Computed values

Calculations on the aqueous conversion of [Y(OH)4(H2O)2]⁻ (distorted octahedral, singlet) to [Y(OH)4]⁻ (tetrahedral, singlet) (balanced by liquid water) with LC-ωPBE-D3(BJ)/SMD//B3LYP-D4 with no outer waters (remark: not checked against measurements) yield a standard-state Gibbs free energy change (25 °C) of -14.7 kJ mol⁻¹. Calculations on the aqueous conversion of [Ti(C6H5O7)(OH)3]²⁻ (distorted octahedral, singlet, ligand bound by 1 alcohol O and 2 carboxyl O, protonated at carboxyl O) to [Ti(C6H5O7)(OH)3]²⁻ (octahedral, singlet, ligand bound by 1 alcohol OH and 2 carboxyl O, protonated at coordinated alcohol O) (ligand, in any protonation state: citrate) with LC-ωPBE-D3(BJ)/SMD//B3LYP-D4 with no outer waters (remark: not checked against measurements) yield a standard-state Gibbs free energy change (25 °C) of 2.9 kJ mol⁻¹. Calculations on the aqueous conversion of [Hg(NH2OH)(H2O)5]²⁺ (distorted octahedral, singlet, ligand bound by 1 amine N, protonated at O on N) to [Hg(NH2OH)(H2O)4]²⁺ (trigonal bipyramidal, singlet, ligand bound by 1 amine N, protonated at O on N) (balanced by liquid water; ligand, in any protonation state: hydroxylamine) with LC-ωPBE-D3(BJ)/SMD//B3LYP-D4 with no outer waters (remark: not checked against measurements) yield a standard-state Gibbs free energy change (25 °C) of 2.1 kJ mol⁻¹. Calculations on the aqueous conversion of [RuO2F2(OH)]⁻ (trigonal bipyramidal, triplet) to [RuO2F2(OH)]⁻ (trigonal bipyramidal, singlet) with ωB97M-V/SMD//B3LYP-D4 with no outer waters (remark: not checked against measurements) yield a standard-state Gibbs free energy change (25 °C) of 5.1 kJ mol⁻¹. With LC-ωPBE-D3(BJ)/SMD//B3LYP-D4 with no outer waters, we obtain for the aqueous conversion of [In(C7H6N2)(OH)(H2O)4]²⁺ (octahedral, singlet, ligand bound by 1 ring N, protonated at ring N) to [In(C7H6N2)(OH)(H2O)5]²⁺ (pentagonal bipyramidal, singlet, ligand bound by 1 ring N, protonated at ring N) (balanced by liquid water; ligand, in any protonation state: benzimidazole) (remark: not checked against measurements) a standard-state Gibbs free energy change (25 °C) of 24.5 kJ mol⁻¹. With PBE0-D3(BJ)/SMD//B3LYP-D4 with no outer waters, we obtain for the aqueous conversion of [Cu(C4H4O5)(H2O)5] (octahedral, doublet, ligand bound by 1 carboxyl O, protonated at alcohol O) to [Cu(C4H4O5)(H2O)2] (square pyramidal, doublet, ligand bound by 1 alcohol OH and 2 carboxyl O, protonated at coordinated alcohol O) (balanced by liquid water; ligand, in any protonation state: L-malate) (remark: not checked against measurements) a standard-state Gibbs free energy change (25 °C) of -15.5 kJ mol⁻¹. With LC-ωPBE-D3(BJ)/SMD//B3LYP-D4 with no outer waters, we obtain for the aqueous conversion of [Ti(C2H4NO2)(OH)3(H2O)] (distorted octahedral, singlet, ligand bound by 1 O on N and 1 carbonyl O, protonated at amide N) to [Ti(C2H4NO2)(OH)3] (trigonal bipyramidal, singlet, ligand bound by 1 O on N and 1 carbonyl O, protonated at amide N) (balanced by liquid water; ligand, in any protonation state: acetohydroxamate) (remark: not checked against measurements) a standard-state Gibbs free energy change (25 °C) of -6.8 kJ mol⁻¹. With PBE0-D3(BJ)/SMD//B3LYP-D4 with no outer waters, we obtain for the aqueous conversion of [NbOF3(H2O)2] (distorted octahedral, singlet) to [NbOF3(H2O)] (square pyramidal, singlet) (balanced by liquid water) (remark: not checked against measurements) a standard-state Gibbs free energy change (25 °C) of 13.7 kJ mol⁻¹. With r2SCAN-D4/SMD//B3LYP-D4 with no outer waters, we obtain for the aqueous conversion of [Zr(HPO4)(H2PO4)(OH)(H2O)4] (pentagonal bipyramidal, singlet, ligand bound by 2 phosphoryl O, protonated at phosphoryl O ×3) to [Zr(HPO4)(H2PO4)(OH)(H2O)3] (pentagonal bipyramidal, singlet, ligand bound by 3 phosphoryl O, protonated at phosphoryl O ×3) (balanced by liquid water; ligand, in any protonation state: phosphate) (remark: not checked against measurements) a standard-state Gibbs free energy change (25 °C) of -12.4 kJ mol⁻¹. Calculations on the aqueous conversion of [MoF(OH)5]²⁻ (octahedral, triplet) to [MoOF(OH)3]²⁻ (trigonal bipyramidal, singlet) (balanced by liquid water) with PBE0-D3(BJ)/SMD//B3LYP-D4 with no outer waters (remark: not checked against measurements) yield a standard-state Gibbs free energy change (25 °C) of 25.9 kJ mol⁻¹. Calculations on the aqueous conversion of [Ni(C6H6NO6)(H2O)2]⁻ (octahedral, triplet, ligand bound by 1 amine N and 3 carboxyl O) to [Ni(C6H6NO6)(H2O)3]⁻ (octahedral, triplet, ligand bound by 1 amine N and 2 carboxyl O) (balanced by liquid water; ligand, in any protonation state: nitrilotriacetate) with LC-ωPBE-D3(BJ)/SMD//B3LYP-D4 with no outer waters (remark: not checked against measurements) yield a standard-state Gibbs free energy change (25 °C) of 31.2 kJ mol⁻¹. Calculations on the aqueous conversion of [Cd(C2O4)(H2O)4] (octahedral, singlet, ligand bound by 2 carboxyl O) to [Cd(C2O4)(H2O)5] (capped trigonal prismatic, singlet, ligand bound by 2 carboxyl O) (balanced by liquid water; ligand, in any protonation state: oxalate) with ωB97M-V/SMD//B3LYP-D4 with 12 explicit outer waters and a learned potential's vibrations (remark: not checked against measurements; unsure by about 10 kJ/mol) yield a standard-state Gibbs free energy change (25 °C) of 12.0 kJ mol⁻¹.